Simulation summary

crystal & symmetry & functional & formation energy per atom [eV atom⁻¹] \\
\hline
Pb2MgS2Se & I4/mmm & GGA-PBEsol & -0.77 \\
ZnSbSe2S & P-1 & r2SCAN+D3(BJ) & -0.26 \\
CaPbSe2 & P4/mmm & rSCAN & -1.48 \\
La4Al3PtGe4 & C2 & GGA-PBEsol & -0.82 \\
Ag3Ge & Pm-3m & HSE06 & 0.12 \\
Ga4AlP3Sb2 & R3m & r2SCAN+SOC & -0.37 \\
InGaAl2N4 & Amm2 & r²SCAN & -0.92 \\
Li3UO4 & I4/mmm & HSE06 & -2.78 \\